Simulation summary

La2ScAlO (space group P4/mmm) | r²SCAN | La 5d contribution to N(EF) in states per eV per La atom 1.27 | La 4f contribution to N(EF) in states per eV per La atom 0.18 | Sc 3d contribution to N(EF) in states per eV per Sc atom 1.16 | Al 3p contribution to N(EF) in states per eV per Al atom 0.72 | O 2p contribution to N(EF) in states per eV per O atom 0.036
Ba2PtGa7 (space group P-4m2) | r²SCAN | density ρ 7.22 g/cc
Hf6CuTe2 (space group P-62m) | r²SCAN | ε′(633 nm) 1.7 | imaginary part of the dielectric constant at a wavelength of 633 nm 17
Eu2GeO4(CO3) (space group P-1) | r²SCAN | Eu 5d electron count per atom (filled states) 1.1 | band center ε_5d − E_VBM of occupied Eu states -3.34 eV | Eu 4f electron count per atom (filled states) 6.2 | band center ε_4f − E_VBM of occupied Eu states -1.11 eV | Ge 4s electron count per atom (filled states) 0.5 | band center ε_4s − E_VBM of occupied Ge states -6.89 eV